Simulation summary

Zn₃Al₂S₆ in R3, No. 146, sulfur-site nitrogen (site 3 of 4), 1 in 18 by r²SCAN => lattice constant a 6.505 Å, lattice constant c 18.30 Å, mean distance from the doped site to its 3 nearest neighbours 1.935 Å, change in volume per atom -1.746 %
wurtzite SiGe in P63mc by LDA => volume 21 Å³/atom